{"compound": "trigonal Ta2N", "space_group": "P-31m, no. 162", "system": "B interstitial migration, B on a N site with the N atom pushed out at rest, highest saddle for 3D diffusion, B coordinated by 5 Ta, host N displaced from lattice sites", "method": "r²SCAN", "Bader charge of B [e]": -1.22, "Bader volume of B [Å³]": 11.2}
{"compound": "Ti3AlC(001)/m-HfO2(001)/Ti3AlC(001) stack", "system": "added B atom (bonded to 2 Al at 2.12 Å, 3 Ti at 2.23 to 2.41 Å and 1 Hf at 2.58 Å; 0.6 Å outside the electrode's outer plane) at interstitial B (0.6 Å outside the electrode's outer plane) in a stack", "method": "r²SCAN", "remark": "one small model of the interface; the stack's own moments are left out", "Bader charge of B (ground state) [e]": -2.64}
{"compound": "B_Ru substitutional defect in amorphous Ru72B28", "system": "site average", "method": "r²SCAN", "remark": "a learned potential made the glass", "Bader charge of B [e]": -0.04, "Bader volume of B [Å³]": 7.5, "magnetic moment of B [μB]": 0, "distance from B to its nearest atom [Å]": 2.00}
{"compound": "bare β-Si3N4(10-10)", "system": "B atom (in BCl2; bonded to 2 Cl, and to N of the surface) of reacted BCl3 (split into BCl2 (on N) and Cl (on Si)), coverage 0.76 per nm²", "method": "r2SCAN on r2SCAN+rVV10 geometries", "remark": "other products may be lower", "Bader charge of B (ground state) [e]": 2.12}
{"compound": "tetragonal MoSi2", "space_group": "I4/mmm, no. 139", "system": "one B atom captured by the Mo monovacancy, B adjacent to 4 Si and 3 Mo", "method": "r²SCAN", "Bader charge of B [e]": -2.23, "Bader volume of B [Å³]": 13.0}
{"compound": "cubic ScAl", "space_group": "Pm-3m, no. 221", "system": "one B atom captured by the Sc monovacancy, B adjacent to 4 Al and 3 Sc", "method": "r²SCAN", "Bader charge of B [e]": -2.41, "Bader volume of B [Å³]": 21.6}
{"compound": "wurtzite GaN", "system": "As-B pair (As_N–B_Ga), charge +2, atom: B with 3 N at 1.53 to 1.55 Å and 1 As at 2.16 Å, part of the defect", "method": "r²SCAN", "Bader charge of B (ground state) [e]": 2.08}
{"compound": "orthorhombic Ni2Si", "space_group": "Pnma, no. 62", "system": "B interstitial migration, rate-limiting transition state for 3D diffusion, B with 5 Ni and 2 Si neighbors", "method": "r²SCAN", "Bader charge of B [e]": -0.28, "Bader volume of B [Å³]": 7.1}
{"compound": "cubic GaAs", "system": "B-Zn pair (B_Ga–Zn_Ga), charge -1, atom: B with 4 As at 2.15 to 2.18 Å, part of the defect", "method": "r²SCAN", "Bader charge of B (ground state) [e]": 0.24}